According to r2SCAN on HSE06 geometries, a Hf vacancy defect in monoclinic HfO2 (charge -3, spin 1/2, about C1 symmetry, nucleus: Hf with 7 O at 1.91 to 2.30 Å, 2.09 Å from the atom with the most spin) (remark: this charge is never the stable one; the isotropic part lacks core polarization) has an isotropic ¹⁷⁷Hf hyperfine coupling a of -18.8 MHz and an axial ¹⁷⁷Hf hyperfine coupling b (A∥ = a + 2b) of 1.19 MHz.